DFT results

Within PBE, the (100) surface of Sr2TiSnO6 [I4/m] (11.2 Å film) is found to have a calculated band gap of 2.60 eV.
Within LDA, ordered Ga$_{0.5}$Al$_{0.5}$Sb(010) [Cm, monoclinic] (film thickness 8.4 Å) is found to have a density of states within about 0.2 eV of the Fermi level of 0.443 states/eV per atom.
The (010) surface of Si2N2O [Cmc21] (11.0 Å film) was studied in PET-OMat-S (machine-learned potential), where its surface energy equals 2.05 J/m2.
Within PBEsol, the V$_\text{Ge}^{×}$ defect in ordered Ge$_{1.5}$Si$_{1.5}$N$_{4}$ [P$\bar{6}$, hexagonal] (simulation box of 42 atoms) is found to have a mean outward shift of the defect site's first shell of neighbours of 0.032 Å and a largest shift of a host atom of 0.226 Å.
A sheet of MgSn2O3 [C2/m] (2 layers) was studied in PBE+D3(BJ), where its mean distance to the nearest neighbour equals 2.062 Å, its height between the outermost atoms equals 7.113 Å and its mean spacing of the layers equals 4.689 Å.
LiZnPTe$_{2}$Se$_{2}$ [C2, monoclinic] was studied in PBEsol, where its formation energy equals -0.33 eV/atom.
VMo$_{3}$Te$_{4}$S$_{4}$ [Pm, monoclinic] was studied in PET-MAD-S 1.6 (machine-learned potential) (remark: doubtful: it includes the strain energy of another functional's geometry), where its formation energy equals -0.58 eV/atom.
luzonite-type In$_{0.25}$Ga$_{0.75}$N was studied in PBE, where its volume equals 12.8 Å³/atom.